Compound; Space group; System; Functional; Result
NbW(0 1 0); Amm2, #38; slab thickness = 11.2 Å; SevenNet-l3i5 (machine-learned potential); γ_surf 3.22 J/m^2
Ti4InSiC2; P-6m2, #187; germanium substitutional on carbon, 1 of 8 replaced; HSE03+SOC; density of states N(E) averaged over approximately E_F ± 0.4 eV 0.355 states/eV per atom
CuCoS2; R-3m, #166; -; r2SCAN; theoretical minimum direct band gap 1.300 eV
Mg2Sc2MnS6(1 1 0); C2/m, #12; slab thickness = 10.4 Å; PBEsol; maximum spin magnetic moment on a single atom 4.155 μ_B